First-principles data

| Compound | Space group | Functional | Remark | Formation energy [eV per atom] |
|---|---|---|---|---|
| monoclinic InAgSeSO8 | Cm | MS2 | doubtful: it includes the strain energy of another functional's geometry | -0.99 |
| monoclinic Ni3PtGe4 | Pm | MACE-MPA-0 (machine-learned potential) | - | -0.34 |
| tetragonal NbLaO4 | - | DFT (PBEsol) | - | -3.23 |
| Hf2Zr2CN | Cmmm | PET-OMat-S (machine-learned potential) | - | -0.98 |